Simulation summary

InGaZnO$_{4}$ (amorphous), O atom (bonded to 1 In and 3 Zn; 2.65 Å from the defect) at interstitial H (charge -1; as a hydroxyl; nearest metals Zn at 2.4 Å, Ga at 2.4 Å, Zn at 2.5 Å, In at 2.7 Å and In at 2.8 Å) | r²SCAN (remark: not checked against measurements; a learned potential made the glass; metals trap two of the electrons, and in HSE06 such forms are almost never as stable as charge +1; without the cell's charged background, about 0.2 eV higher per unit of positive charge; with the core hole its sign may differ) | initial-state contribution to the O 1s binding energy shift from the average over O atoms in the defect-free film -0.12 eV | defect-induced initial-state shift in the O 1s binding energy of the same atom -0.05 eV